DFT results

Calculations on a neutral F interstitial in MgScAlO4 (Imma) (28-atom cell, from the pure elements) with vdW-DF-cx (remark: doubtful: it includes the strain energy of another functional's geometry) yield an E_f of 0.78 eV. Calculations on Cu substituting for Ag (4-fold site) in Ba2PdAg3Sb4 (P-4m2) (1 in 12) with SevenNet-l3i5 (machine-learned potential) yield an energy of substitution of 0.01 eV.